Within HSE06, a (100) surface slab of LiKS (roughly 13 Å in thickness, outermost K sites occupied by Na) is found to have an IP of 5.31 eV.
Within PBEsol, a (110) surface slab of Au3Pt (thickness ≈ 8 Å, indexed as {100} in the underlying cubic cell, Ag substituted for the outermost Au) is found to have a mean nearest-neighbor separation of 2.764 Å, a vertical height h between the lowest and highest atoms of 6.139 Å and a dNN between a substituted site and the rest of the film of 2.802 Å.
The (010) face of Bi2MnMgS4Cl2 (C2/m, #12) (film thickness 3.8 Å) was studied in HSE06 (remark: not the ground state), where its largest local magnetic moment (spin contribution) equals 4.528 μB.
Within PET-OMat-S (machine-learned potential), Al2Ga2In2N3AsP2 (P1, #1) is found to have a cell volume per atom of 17.5 Å^3/atom.
Within r²SCAN, RuPtNi3Al5 (P4mm) is found to have a heat of formation of -0.77 eV/atom.
Within r²SCAN, ZrGeO4 (I41/amd, #141) is found to have an average electron effective mass of 0.66 m_e.
A neutral missing technetium atom in FeSi-type TcSi (32-atom supercell) was studied in r²SCAN, where its average DOS within approximately ±0.4 eV of the Fermi level equals 0.657 states/eV per atom.
Within HSE06+D3(BJ), SnTiZr2Te8 (P2/m, #10) is found to have an average DOS within approximately ±0.4 eV of the Fermi level of 0.300 states/eV per atom.